compound	case	theory	remark	shortest bond length Pt-Pt [Å]	longest bond length Pt-Pt [Å]	bond length Pt-Cl (to the adsorbate) [Å]
clean Pt(111)	surface Pt atom (bonded to 9 Pt, and to Cl of the adsorbate; level with the adsorbate-free surface's top heavy atom; one of 6 alike) beside the adsorbed product of the step WCl4* → WCl3* + Cl* (earlier: WCl5 dissociates at its bond to Cl), θ = 0.94 nm⁻²	r²SCAN+rVV10	the program warned about the relaxation's electronic state; the product may have lower forms	2.70	3.02	2.50